Computed values

According to DFT-HSE06, Nb on Hf's site next to Sn on Hf's site in monoclinic HfO2 in P21/c (charge 0, spin 1/2, about C1 symmetry, nucleus: O with 1 Nb at 1.98 Å, 1 Hf at 2.09 Å and 1 Sn at 2.12 Å, 1.98 Å from the atom with the most spin) has a smallest-magnitude principal value of the ¹⁷O hyperfine tensor of 1.07 MHz, a ¹⁷O A-tensor eigenvalue of intermediate magnitude of 4.16 MHz, a largest-magnitude principal value of the ¹⁷O hyperfine tensor of 7.75 MHz and a core correction A$_{1c}$ to the ¹⁷O Fermi-contact hyperfine coupling of -1.89 MHz.